{"formula": "Rb6BaCl8", "sg": "Fm-3m", "xc": "r2SCAN + SOC", "r2SCAN gap with the coupling [eV]": 5.77}
{"formula": "SrNi2Pt", "sg": "R-3m", "xc": "r2SCAN meta-GGA", "permittivity at 633 nm (ε1)": -2.5, "permittivity at 633 nm (ε2)": 11}
{"formula": "Sc₃RhGa₂AlGe₂", "sg": "Amm2, orthorhombic", "xc": "r2SCAN meta-GGA", "interband ε2 (0.5 eV)": 24, "interband ε2 (0.75 eV)": 8.8, "interband ε2 (1 eV)": 17, "interband ε2 (1.25 eV)": 21, "interband ε2 (1.5 eV)": 20, "interband ε2 (2 eV)": 20}
{"formula": "MnPd₃Cu₂", "sg": "P-3m1, trigonal", "xc": "r2SCAN meta-GGA", "elastic constant (C11) [GPa]": 266, "elastic constant (C12) [GPa]": 123, "elastic constant (C13) [GPa]": 96.0, "elastic constant (C33) [GPa]": 295, "elastic constant (C44) [GPa]": 44.4, "elastic constant (C14) [GPa]": -37.0}
{"formula": "CsAg₃F₆", "sg": "P1, triclinic", "xc": "r2SCAN meta-GGA", "volume [Å³/atom]": 17.0}
{"formula": "Mo₂MnFe₃", "sg": "P6₃/mmc, hexagonal", "xc": "r2SCAN meta-GGA", "magnetisation [T]": 0.51, "spin polarisation at Fermi level [%]": 19}
{"formula": "LiCaPuF₈", "sg": "C2, monoclinic", "xc": "r2SCAN meta-GGA", "energy above hull [meV/atom]": 48, "cohesive energy [eV/atom]": 4.83, "density [g/cm³]": 5.14, "formation energy with spin-orbit coupling [eV/atom]": -3.598}
{"formula": "CrSb₂S₄Br", "sg": "C2/m, monoclinic", "xc": "r2SCAN+rVV10", "mean electron mass [m_e]": 1.40}
{"formula": "Sc2HfRu3Si3", "sg": "Amm2", "xc": "r2SCAN meta-GGA", "volume [Å³/atom]": 15.4}
{"formula": "HfTaIr", "sg": "Pmmn, orthorhombic", "xc": "r2SCAN meta-GGA", "mean Bader charge (Hf) [e]": 1.64, "mean Bader charge (Ta) [e]": 0.51, "mean Bader charge (Ir) [e]": -2.14}
{"formula": "C14H9CuN6S", "sg": "Ama2", "xc": "r2SCAN+rVV10", "mean Bader basin volume (Cu) [Å³]": 13.0, "mean Bader basin volume (C) [Å³]": 9.5, "mean Bader basin volume (N) [Å³]": 16.1, "mean Bader basin volume (H) [Å³]": 6.4, "mean Bader basin volume (S) [Å³]": 27.9}
{"formula": "TbDyS2Cl2", "sg": "Pmm2", "xc": "r2SCAN+rVV10", "volume [Å³/atom]": 26.5}